DFT results

Q: What does harmonic transition-state theory on rev-vdW-DF2 give for Mo(C6H6)(CO)(ads) → Mo(C6H6)(ads) + CO(ads) on Mo(110) (remark: this method missed its lab check on barriers; an earlier saddle may be higher)?
A: The log10 of the backward rate constant in s⁻¹ (300 °C, per site at unit coverages) is 12.1.

Task: estimate the PBEsol on rescaled r²SCAN geometries result for a free-standing 0.68 nm thick (110) film of Ir (iridium) [Fm-3m] (thickness 5 ML, temperature 300 K, current direction [001]) (remark: not checked against measurements; functionals differ widely on its moments).
Answer: ballistic conductance per width 13.2 G₀/nm, ballistic conductance per cross-sectional area 1.51 ×10¹⁵ S/m², ratio to the bulk's ballistic conductance per area 0.734 and ratio to the bulk's conductivity (at the same constant relaxation time) 0.346

Q: What does PBE0-D3(BJ)//ωB97X-D3(BJ) give for the gas-phase dissociative electron attachment e⁻ + 1-C4H8 → allyl + CH3⁻ (parent molecule: 1-butene, allyl: allyl radical) (remark: not checked against measurements)?
A: The thermochemical threshold energy at 0 K is 3.12 eV.

Task: estimate the PBEsol result for Y_Ga in GaAs (gallium monoarsenide) (charge-neutral) (remark: from a small supercell, whose images affect the defect strongly).
Answer: distance from Y to As (the 4 nearest As) 2.70 Å and stretching force constant between Y and As (the 4 nearest As) 7.2 eV/Å²

Task: estimate the DD-PBE0 on HSE06 geometries result for interstitial O next to interstitial O in alpha-quartz SiO2 [P3221] (charge +1, spin 1/2, about C2 symmetry, nucleus: Si with 4 O at 1.59 to 1.64 Å, 2.83 Å from the atom with the most spin, mean of 2 alike).
Answer: net spin on the atom (in its Voronoi cell) 0.000 electrons

Task: estimate the r²SCAN with half a core hole result for an O atom (of a hydroxyl; neighbours Ga at 1.91 Å (which has 5 O), In at 2.27 Å (6 O), In at 2.57 Å (6 O); H at 0.982 Å; 0.98 Å from the defect) at interstitial H (charge +1; as a hydroxyl; nearest metals Ga at 2.4 Å, In at 2.5 Å, In at 2.7 Å, In at 2.9 Å and In at 3.0 Å) in InGaZnO4 (amorphous) (spectrum broadened by 1 eV, photon energies calibrated using the experimental ZnO peak) (remark: not checked against measurements; a learned potential made the glass).
Answer: peak cross-section of the O K-edge absorption (1st of 3 peaks) 0.89 Mb, peak cross-section of the O K-edge absorption (2nd of 3 peaks) 1.31 Mb and peak cross-section of the O K-edge absorption (3rd of 3 peaks) 0.85 Mb

Task: estimate the HSE06 on r²SCAN geometries result for an O atom (bonded to 2 Ga and 2 Zn; to 2 Ga and 1 Zn without the defect; 3.24 Å from the defect) at an O vacancy (charge 0; the missing O was bonded to 1 In and 2 Ga; nearest metals Ga at 1.5 Å, Ga at 1.6 Å, In at 2.3 Å, Zn at 3.1 Å and Ga at 3.4 Å) in amorphous 1:1:2 indium-gallium-zinc oxide (remark: such values missed their lab check; a learned potential made the glass).
Answer: quadrupole coupling C_Q of ¹⁷O 3.31 MHz

Q: What does HSE06 on r²SCAN+rVV10 geometries give for tetragonal HfO2 (P42/nmc) with cation sites 12.5% occupied by Ta and 3.12% vacant as charge compensation (no applied stress, one SQS realization with cell contents Hf27Ta4O64) (remark: not checked against measurements; the tetragonal cell is distorted, and is tetragonal only on average)?
A: The highest filled level relative to the polar Pca21 phase's (aligned at the anions) is -0.15 eV and the lowest empty level relative to the polar Pca21 phase's (aligned at the anions) is 0.03 eV.